First-principles data

TiNi5Pb2 (I4/mmm) by r²SCAN => bulk modulus 60 GPa
Ba3Mo2O6N2 (R-3m) by r²SCAN => bulk modulus 75 GPa
V3Fe3Si2 (R-3m) by r²SCAN => volume 12.1 Å³/atom
Hf3Pd5In (P4/nmm) by r²SCAN => energy of formation -0.72 eV/atom